Computed values

compound & space group & system & functional & result & experiment \\
\hline
TaFe4Zn & F-43m & - & DFT (PBEsol) & lattice constant a 6.617 Å; ρ 10.77 g/cm^3; ⟨dNN⟩ 2.467 Å; mean interatomic distance between iron and its 6 nearest neighbouring atoms 2.339 Å & - \\
Ni2GaSnAl & P2/m & superlattice with a 1 + 1 repeat & r²SCAN+rVV10 & DOS near EF (about ±0.4 eV) 0.232 states/eV per atom & - \\
NbVCr4 & F-43m & 1 + 1 superlattice & SevenNet-l3i5 (machine-learned potential) & Debye temperature from elastic constants 346.5 K & - \\
Co2HfSiGe & I4mm & 1 + 1 superlattice & LAK & calculated band gap 0.00 eV & - \\
ordered Os4Al0.5Ga0.5 & P4/m & superlattice with a 1 + 1 repeat & PET-MAD-S 1.6 (machine-learned potential) & B0 321 GPa & - \\
Sc4Au2ZnAl & R-3m & - & r²SCAN+SOC & calculated band gap 0.00 eV & - \\
ordered Hf0.5Ti0.5S2 & P-3m1 & superlattice with a 2 + 2 repeat & HSE06+D3 & electron band mass 0.85 m0 & - \\
D022 VPd3 & I4/mmm & - & DFT (r2SCAN) & ρ 10.59 g/cm^3; ⟨dNN⟩ 2.728 Å; lattice constant a 3.858 Å; unit cell dimension c 7.801 Å; mean interatomic distance between palladium and its 12 nearest neighbouring atoms 2.738 Å & a = 3.847, c = 7.753 Å (D022) \\